First-principles data

interstitial H in amorphous Ga2O3, Fermi level at the conduction band minimum, against ½H2 | DD-PBE0 (remark: a learned potential made the glass; not checked against measurements) | std. dev. over samples of E_f at the most stable site, charge +1 0.18 eV | SD over samples of E_f at the most stable site (q = -1, hydride only at q = -1) 0.24 eV
monoclinic HfO2 [P21/c], Al on Hf's site next to interstitial H, charge -1, spin 1/2, about C1 symmetry, nucleus: Hf with 7 O at 2.06 to 2.28 Å, 3.27 Å from the atom with the most spin | DFT-HSE06 (remark: this charge is never the stable one) | local spin population from Voronoi analysis 0.098 electrons | N_p↑ − N_p↓ in the atom's PAW sphere 0.001 electrons | d-orbital spin population in the atom's PAW sphere 0.080 electrons